First-principles data

RhPdZnGa in F-43m was studied in MACE-MPA-0 (machine-learned potential), where its formation energy equals -0.61 eV atom⁻¹.

Within AM05, AuCu4 in I4/m is found to have a formation energy of -0.03 eV atom⁻¹.

orthorhombic HfZrB₄ in Pmmm was studied in PET-OMAD-S (machine-learned potential), where its formation energy equals -1.07 eV atom⁻¹.

orthorhombic SrZnGa in Imm2 was studied in r2SCAN, where its formation energy equals -0.43 eV atom⁻¹.